Computed values

Q: What does HSE06 ΔSCF on r²SCAN+rVV10 geometries give for a surface Al atom (bonded to 2 F and 3 O, and to Si of the adsorbate; 0.7 Å below the adsorbate-free surface's top heavy atom) beside reacted SiH2 (turned into FH2Si (with F from the slab, on Al)) on fluorinated α-Al2O3(0001) surface with 15.3 bridging F atoms per nm² (0.73 nm⁻² coverage) (remark: its lab check passed, but had no case like this; other products may be lower)?
A: The Al 2p3/2 BE shift from the substrate signal is -0.41 eV.